DFT results

- CuPt-ordered In2PAs, +3% equibiaxial strain in (10-10): r²SCAN strain perpendicular to the (10-10) plane -2.075 %
- rhombohedral ZnTiCO (R3m), +1.5% equibiaxial strain in (10-10): PBE strain perpendicular to the (10-10) plane -1.334 %
- rhombohedral GeSb2Te4 (R-3m), +0.5% equibiaxial strain in (10-10): PBEsol strain perpendicular to the (10-10) plane -0.654 %
- rhombohedral MgCdZn3O5 (R3m), -3% equibiaxial strain in (10-10): PBE strain perpendicular to the (10-10) plane 3.328 %
- BaMgC2O6 (R-3m), +0.75% biaxial strain in the (10-10) plane: PBE strain perpendicular to the (10-10) plane -0.427 %
- rhombohedral Ti2NbTa2C5 (R3m), +0.5% equibiaxial strain in (10-10): PBE strain perpendicular to the (10-10) plane -0.270 %
- rhombohedral Ga2TeS (R-3m), +1% equibiaxial strain in (10-10): r²SCAN strain perpendicular to the (10-10) plane -0.930 %
- rhombohedral YSc2InN4 (R-3m), -1% equibiaxial strain in (10-10): PBEsol strain perpendicular to the (10-10) plane 0.591 %
- YZnPO (R-3m), +0.8% biaxial strain in the (10-10) plane: PBEsol strain perpendicular to the (10-10) plane -0.537 %
- rhombohedral Cu3TaTe3Se (R3m), +2.4% equibiaxial strain in (10-10): PBEsol (remark: doubtful) strain perpendicular to the (10-10) plane -1.296 %
- rhombohedral ScVC2 (R-3m), +1.2% equibiaxial strain in (10-10): PBE strain perpendicular to the (10-10) plane -0.735 %